Calculated properties

When orthorhombic Sr$_3$In$_2$Ga$_3$ [Cmcm] is calculated with DFT-r2SCAN, the smallest gallium–gallium separation d$_{min}$ is 2.69 Å, the shortest In–Ga distance is 2.84 Å and the shortest Sr–Ga distance is 3.30 Å. When hexagonal CoAl$_6$Si$_2$ [P$\bar{6}$2m] is calculated with DFT-r2SCAN, the σ$_{abs}$/V for a small spherical nanoparticle in water at λ = 400–700 nm is 6.2 μm²/μm³ and the σ$_{abs}$/V for a small spherical nanoparticle in water at λ = 700–1350 nm is 3.0 μm²/μm³.